Task: estimate the r2SCAN+rVV10 result for Cr2CuAs2 [P-6m2].
Answer: formation energy -0.12 eV per atom

Task: estimate the r2SCAN+rVV10 result for tetragonal AlMg2CuTe4 [I-42m, tetragonal].
Answer: formation energy -0.69 eV per atom

Q: What does r2SCAN+rVV10 give for SnMo3SiN5 [P1]?
A: The formation energy is -0.74 eV per atom.

Q: What does r2SCAN+rVV10 give for monoclinic MoCuO3 [C2/c, monoclinic]?
A: The formation energy is -1.62 eV per atom.

Q: What does r²SCAN give for orthorhombic Zn2Gd2O5 [C2221, orthorhombic]?
A: The formation energy is -2.64 eV per atom.

Q: What does r²SCAN give for monoclinic LuOF?
A: The formation energy is -4.15 eV per atom.

Q: What does r2SCAN+rVV10 give for YMoSbO7 [P-3]?
A: The formation energy is -2.36 eV per atom.

Task: estimate the r²SCAN result for rhombohedral ReIn6O12 [R-3, rhombohedral].
Answer: formation energy -1.79 eV per atom

Q: What does r²SCAN give for Ga [P42212] (no spin)?
A: The formation energy is 0.01 eV per atom.

Q: What does r2SCAN+rVV10 give for MgBeSe2 [Pmn21]?
A: The formation energy is -1.18 eV per atom.

Task: estimate the r2SCAN+rVV10 result for orthorhombic WZnS4 [I222, orthorhombic].
Answer: formation energy -0.53 eV per atom

Q: What does r2SCAN+U give for orthorhombic VInO3 [Pbcm, orthorhombic]?
A: The formation energy is -1.92 eV per atom.